We ran r2SCAN meta-GGA on the 193Ir Mössbauer parameters of cubic MgIrSb (F-43m, cubic) and found that its isomer shift at Ir nuclei with respect to a metallic Ir absorber is 0.20 mm/s and its Ir quadrupole splitting is 0.00 mm/s.

When the 193Ir Mössbauer spectrum of CuIr2O6 (P42/mnm) is calculated with r2SCAN meta-GGA, the isomer shift at Ir nuclei with respect to a metallic Ir absorber is -0.18 mm/s.

We ran r2SCAN meta-GGA on the 193Ir Mössbauer parameters of tetragonal SrIrIn5 (P4/mmm, tetragonal) and found that its isomer shift at Ir nuclei with respect to a metallic Ir absorber is -0.62 mm/s.

We ran r2SCAN meta-GGA on the 193Ir Mössbauer parameters of cubic V6IrPd (Pm-3, cubic) and found that its isomer shift at Ir nuclei with respect to a metallic Ir absorber is 2.42 mm/s and its Ir quadrupole splitting is 0.00 mm/s.

We ran r2SCAN meta-GGA on the 193Ir Mössbauer parameters of tetragonal Nb14MoIr (P4/mmm, tetragonal) and found that its isomer shift at Ir nuclei with respect to a metallic Ir absorber is 1.37 mm/s.

We ran r2SCAN meta-GGA on the 193Ir Mössbauer parameters of tetragonal MgIr2Sn (P4/mmm, tetragonal) and found that its isomer shift at Ir nuclei with respect to a metallic Ir absorber is -1.06 mm/s.

We ran r2SCAN meta-GGA on the 193Ir Mössbauer parameters of rhombohedral Rb4IrO6 (R-3c, rhombohedral) and found that its isomer shift at Ir nuclei with respect to a metallic Ir absorber is 2.25 mm/s.

When the 193Ir Mössbauer parameters of tetragonal Sr2IrPd3Sn4 (P-4m2, tetragonal) is calculated with r2SCAN meta-GGA, the isomer shift at Ir nuclei with respect to a metallic Ir absorber is -0.27 mm/s.

We ran r2SCAN meta-GGA on the 193Ir Mössbauer parameters of rhombohedral Ba3SrIrO6 (R-3c, rhombohedral) and found that its isomer shift at Ir nuclei with respect to a metallic Ir absorber is -1.02 mm/s.

When the 193Ir Mössbauer spectrum of La3IrBr3 (I4132) is calculated with r2SCAN+rVV10, the isomer shift at Ir nuclei with respect to a metallic Ir absorber is 3.77 mm/s.

When the 193Ir Mössbauer parameters of monoclinic Ca2MnIrO6 (C2/m, monoclinic) is calculated with r2SCAN meta-GGA, the isomer shift at Ir nuclei with respect to a metallic Ir absorber is -0.72 mm/s.

When the 193Ir Mössbauer parameters of monoclinic Ca3IrZn (P21/c, monoclinic) is calculated with r2SCAN meta-GGA, the isomer shift at Ir nuclei with respect to a metallic Ir absorber is 1.87 mm/s.

When the 193Ir Mössbauer parameters of rhombohedral La2IrTe (R3m, rhombohedral) is calculated with r2SCAN+rVV10, the isomer shift at Ir nuclei with respect to a metallic Ir absorber is 3.58 mm/s.

We ran r2SCAN+rVV10 on the 193Ir Mössbauer parameters of monoclinic SnIrSe4 (C2/m, monoclinic) and found that its isomer shift at Ir nuclei with respect to a metallic Ir absorber is -0.63 mm/s.

When the 193Ir Mössbauer parameters of cubic Y2RhIr (Fm-3m, cubic) is calculated with r2SCAN meta-GGA, the isomer shift at Ir nuclei with respect to a metallic Ir absorber is 1.78 mm/s and the Ir quadrupole splitting is 0.00 mm/s.

We ran r2SCAN meta-GGA on the 193Ir Mössbauer parameters of monoclinic CoNiIr (C2/m, monoclinic) and found that its isomer shift at Ir nuclei with respect to a metallic Ir absorber is 0.74 mm/s.

When the 193Ir Mössbauer parameters of orthorhombic LaMgIrIn3 (Pmma, orthorhombic) is calculated with r2SCAN meta-GGA, the isomer shift at Ir nuclei with respect to a metallic Ir absorber is -0.02 mm/s.

We ran r2SCAN meta-GGA on the 193Ir Mössbauer parameters of cubic Ti2IrGa (F-43m, cubic) and found that its isomer shift at Ir nuclei with respect to a metallic Ir absorber is 0.39 mm/s and its Ir quadrupole splitting is 0.00 mm/s.

When the 193Ir Mössbauer parameters of tetragonal Sc5Co2IrIn2 (P4/mbm, tetragonal) is calculated with r2SCAN meta-GGA, the isomer shift at Ir nuclei with respect to a metallic Ir absorber is 2.05 mm/s.

When the 193Ir Mössbauer spectrum of Y2CoIr (Fm-3m) is calculated with r2SCAN meta-GGA, the isomer shift at Ir nuclei with respect to a metallic Ir absorber is 1.96 mm/s.

When the 193Ir Mössbauer parameters of cubic Nb6IrSn (Pm-3, cubic) is calculated with r2SCAN meta-GGA, the isomer shift at Ir nuclei with respect to a metallic Ir absorber is 1.53 mm/s and the Ir quadrupole splitting is 0.00 mm/s.

When the 193Ir Mössbauer spectrum of CaIrGaSn (C2/m) is calculated with r2SCAN meta-GGA, the isomer shift at Ir nuclei with respect to a metallic Ir absorber is 0.34 mm/s.

When the 193Ir Mössbauer parameters of hexagonal LaIr2P (P6222, hexagonal) is calculated with r2SCAN meta-GGA, the isomer shift at Ir nuclei with respect to a metallic Ir absorber is 0.51 mm/s.

We ran r2SCAN meta-GGA on the 193Ir Mössbauer spectrum of La6Ir2In (C2/m) and found that its isomer shift at Ir nuclei with respect to a metallic Ir absorber is 2.50 mm/s.

We ran r2SCAN meta-GGA on the 193Ir Mössbauer parameters of cubic HfTaMoIr (F-43m, cubic) and found that its isomer shift at Ir nuclei with respect to a metallic Ir absorber is 1.21 mm/s and its Ir quadrupole splitting is 0.00 mm/s.

We ran r2SCAN meta-GGA on the 193Ir Mössbauer spectrum of IrPd5Zn6 (Cmmm) and found that its isomer shift at Ir nuclei with respect to a metallic Ir absorber is -0.94 mm/s.

When the 193Ir Mössbauer spectrum of Y3Rh2Ir (P4/mmm) is calculated with r2SCAN meta-GGA, the isomer shift at Ir nuclei with respect to a metallic Ir absorber is 1.52 mm/s.

When the 193Ir Mössbauer spectrum of Li2IrO4 (C2/m) is calculated with r2SCAN meta-GGA, the isomer shift at Ir nuclei with respect to a metallic Ir absorber is 1.07 mm/s.

When the 193Ir Mössbauer parameters of tetragonal BaMg2IrGa (P4/mmm, tetragonal) is calculated with r2SCAN meta-GGA, the isomer shift at Ir nuclei with respect to a metallic Ir absorber is 0.52 mm/s.

When the 193Ir Mössbauer parameters of cubic RhIrZn2 (Fm-3m, cubic) is calculated with r2SCAN meta-GGA, the isomer shift at Ir nuclei with respect to a metallic Ir absorber is -1.02 mm/s and the Ir quadrupole splitting is 0.00 mm/s.

When the 193Ir Mössbauer parameters of orthorhombic V3Ir2Pt3 (Immm, orthorhombic) is calculated with r2SCAN meta-GGA, the isomer shift at Ir nuclei with respect to a metallic Ir absorber is 0.68 mm/s.

When the 193Ir Mössbauer parameters of monoclinic YIrF7 (P21/c, monoclinic) is calculated with r2SCAN meta-GGA, the isomer shift at Ir nuclei with respect to a metallic Ir absorber is -1.82 mm/s.